According to rev-vdW-DF2, SiIN(C(CH3)(NCH3))(CH3) adsorbed on Ni-terminated δ-Ni2Si(100) (axes b < a < c) (remark: an adsorbate has partly split) has a shortest bond from adsorbate N to surface Ni of 1.97 Å, a shortest bond from adsorbate Si to surface Ni of 2.15 Å, a shortest bond from adsorbate Si to surface Si of 2.85 Å, a shortest bond from adsorbate I to surface Ni of 2.55 Å, a longest C-N bond length within the adsorbate of 1.46 Å and a C-C bond length within the adsorbate of 1.50 Å.